Computed values

compound & space group & case & functional & remark & result \\
\hline
Ca$_{32}$HfTi$_7$N$_{32}$ & P1, triclinic & (1$\bar{1}$0)-oriented surface & r2SCAN & - & surface energy 1.1 J m-2 \\
Y$_{16}$Zr$_{15}$SiO$_{56}$ & R$\bar{3}$m, rhombohedral & - & r2SCAN & - & heat of formation -3.8 eV per atom \\
CuP$_2$ & P2$_1$/c, monoclinic & - & r2SCAN & - & shear elastic modulus 59 GPa; modulus of elasticity 147 GPa \\
Th4Ru7Sb6 & Im-3m & (211) surface & r²SCAN+rVV10 & - & surface energy 1.6 J m-2 \\
Bi$_3$PdGe$_6$O$_{18}$ & P1, triclinic & - & r2SCAN & the magnetic order is undecided & largest atomic magnetic moment 0.48 μ_B; magnetization 0.03 T; E(lowest non-FM order) − E(FM) 0.0 meV per magnetic atom \\
Ca$_2$MgCu$_2$ & C2/c, monoclinic & - & r2SCAN & - & heat of formation -0.1 eV per atom \\
ordered Sn$_{0.5}$Ge$_{0.5}$O$_2$ & P$\bar{4}$2$_1$m, tetragonal & - & r²SCAN+rVV10 & - & shear elastic modulus 118 GPa; modulus of elasticity 303 GPa \\
Ca$_2$RhZn$_6$ & R$\bar{3}$m, rhombohedral & (01$\bar{1}$2)-oriented surface & r2SCAN & - & work function φ 3.2 eV \\